Compound & Space group & Functional & Result \\
\hline
ZrNiGe$_2$Si$_2$ & C2 & PET-OMat-S (machine-learned potential) & lowest optical phonon at the zone centre (negative if imaginary) -44.77 cm⁻¹ \\
In2AlSb2As & Imm2 & r²SCAN & volume 30.7 Å³/atom \\